Computed values

r2SCAN with HSE06 band edges gives lanthanum-site palladium (Pd_{La}) in A-lanthanum sesquioxide (chemical potentials referenced to the elemental phases) (remark: not checked against measurements) a defect formation energy at mid-gap of 7.93 eV and an equilibrium charge state for a mid-gap Fermi level of -1 e. r2SCAN with HSE06 band edges gives oxygen-site chlorine (Cl_{O}) in tetragonal perovskite barium metatitanate (Wyckoff position 1b, coordinated by 2 Ti at an average distance of 2.05 Å, chemical potentials referenced to the elemental phases (Δμ_i = 0)) (remark: the perfect host is probably unstable at 0 K; not checked against measurements) a defect formation energy at mid-gap of 1.92 eV and an equilibrium charge state for a mid-gap Fermi level of 1 e.